We ran r2SCAN meta-GGA on the (110) face of stishovite (silicon dioxide) (film thickness 9.0 Å) and found that its VBM depth below vacuum is 8.07 eV. In experiments on SiO2 (amorphous), the ionisation energy is 9.4 eV.
When the (110) surface of KF in Fm-3m (9.4 Å film) is calculated with r2SCAN meta-GGA, the VBM depth below vacuum is 5.95 eV. Experiment gives KF (Fm-3m) an ionisation energy of 10.44 eV (photoelectric threshold).